{"compound": "Co-Ni-Cu-Al compound CoNi2Cu2Al5", "space_group": "P4mm", "system": "(110) surface, d_slab = 8.2 Å", "method": "r²SCAN", "surface energy σ [J/m^2]": 1.55}
{"compound": "Li-Sr-Bi compound LiSrBi", "space_group": "P4/nmm", "system": "(100) surface, d_slab = 7.2 Å", "method": "HSE", "conduction band minimum below the vacuum level [eV]": 2.36}
{"compound": "titanium oxide (Ti4O5)", "space_group": "I4/m", "system": "(001) surface, d_slab = 4.1 Å", "method": "GGA-PBEsol", "work function [eV]": 2.45}
{"compound": "barium bismuth sulfide (BaBi2S6)", "space_group": "C2/m", "method": "HSE", "atomic volume [Å³/atom]": 29.9}
{"compound": "Sn2Ge4SeTe5", "space_group": "Pm", "method": "HSE", "calculated largest eigenvalue gap in the neighborhood of the Fermi level [eV]": 0.342, "calculated E_gap (HOMO-LUMO) [eV]": 0.342}
{"compound": "Nb-Ir-Co compound NbIrCo2", "space_group": "P4/mmm", "system": "neutral missing niobium atom (VNb), 32-atom simulation cell", "method": "HSE12s", "density of electronic states g(E) within roughly 0.4 eV on either side of the Fermi level [states/eV per atom]": 0.332}
{"compound": "Ta-Ni compound Ta3Ni", "space_group": "Pm-3n", "method": "v2-sregTM", "density of electronic states g(E) within roughly 0.4 eV on either side of the Fermi level [states/eV per atom]": 1.024}
{"compound": "La-Sc-Pd compound LaScPd2", "space_group": "P4/mmm", "system": "(110) surface, d_slab = 7.2 Å", "method": "DFT-LDA", "density of electronic states g(E) within roughly 0.2 eV on either side of the Fermi level [states/eV per atom]": 0.781}